rhombohedral SnHgS2 (R3m, no. 160), freestanding sheet, 3 layers by LDA -> calculated band-gap energy 0.00 eV
rhombohedral ZnGeCSe(11-20) slab (R3m, no. 160), 5.3 Å film by PBE -> ionisation energy 4.65 eV
Co2GeSi (P21), (100) surface, 13.6 Å film by PET-MAD-S 1.6 (machine-learned potential) -> surface energy γ 1.52 J m-2
trigonal InGa3Te4 (P3m1, no. 156), neutral interstitial Te (Te_i), 32-atom cell by HSE06@PBE -> calculated width of the largest electronic gap close to EF 0.535 eV, calculated occupied-unoccupied gap 0.535 eV
KO4Br (I41/a), Rb substituting for K, 1 in 4 by optB88-vdW (remark: doubtful: it includes the strain energy of another functional's geometry) -> substitutional energy 0.06 eV
SnGe2SSe2 (P3m1), (11-20) surface, 7.9 Å film by PBEsol -> surface energy γ 0.30 J m-2
CsCaH3 (R-3m), neutral Ca vacancy, under -1% of biaxial strain in the (111) plane (on the ordered crystal's own axes), 45-atom cell, from the pure elements by PW91 (remark: doubtful: it includes the strain energy of another functional's geometry) -> formation enthalpy 7.12 eV
rock-salt CdS (Fm-3m), (001) surface, 10.8 Å film by PBEsol -> E_vac − E_CBM 4.90 eV; vs experiment: CdS (P63mc): electron affinity = 4.5 eV
triclinic SnGe4CSi14 (P1, no. 1) by MACE-MPA-0 (machine-learned potential) -> formation energy from the elements 0.10 eV per atom
monoclinic Zn6S2Se3Te (Pm, no. 6) by MACE-MPA-0 (machine-learned potential) -> bulk elastic modulus 55 GPa
tetragonal AgCuIn4(100) slab (I422, no. 97), 13.5 Å film by PBEsol (remark: doubtful) -> electronic DOS in a window of about ±0.2 eV centered on the Fermi energy 0.417 states/eV per atom
rhombohedral TiNbC2(11-20) slab (R-3m, no. 166), 4.6 Å film by r2SCAN -> workfunction 3.87 eV